{"formula": "WRhPt", "sg": "I4mm", "xc": "DFT-r2SCAN", "volume per atom [Å^3/atom]": 15}